First-principles data

formula  system  functional  remark  result
isolated Ir_ad on Cu(111) (biaxial tension, ε = 3%)  -  r2SCAN+rVV10  not checked against measurements; functionals disagree on its spin  hopping diffusion barrier in the easiest direction 0.023 eV
fluorine-covered MgO(111) starting from 13.1 bridge-bonded F per nm², after 4.4 substitutions per nm² of one O by 2 F  surface area of 0.92 nm² per cell  rev-vdW-DF2//r2SCAN+rVV10  a rebuilt layer, which a real surface needn't reach  shift of the vacuum level from the unmodified surface (against the potential deep in the slab) 0.25 eV
isolated F⁰–Nb⁰ atom pair  positive sign corresponds to δ+ on Nb, lowest electronic state obtained  scalar-relativistic r2SCAN  -  dipole moment (1.1 Å apart) -3.27 D; dipole moment (1.2 Å apart) -2.60 D; dipole moment (1.3 Å apart) -2.09 D; dipole moment (1.4 Å apart) -1.52 D; dipole moment (1.5 Å apart) -0.51 D; dipole moment (1.6 Å apart) 0.40 D
SiO₂ glass of ordinary density modelled by the bond-switching method  reaction Si-O + HF → Si-F + H-O of one molecule with one Si-O bond, for one representative 1.63 Å Si–O bond, attacked Si coordinated by 4 O, leaving O by 2 Si, Si–O–Si angle 130°  transition-state theory on r2SCAN+rVV10  not checked against measurements; the glass is a bond-switching model; may be several orders of magnitude too high; no tunnelling or back reaction  log10 of the rate constant in s⁻¹ (once the molecule is beside the bond, 25 °C) -12.6; log10 of the rate per bond in s⁻¹ (in equilibrium with the gas at 1 bar, 25 °C) -12.6